Calculated properties

rhombohedral C₂₄H₃₁BN₉Tl in R3m by r2SCAN+rVV10 -> theoretical Eg^dir (with SOC) 4.40 eV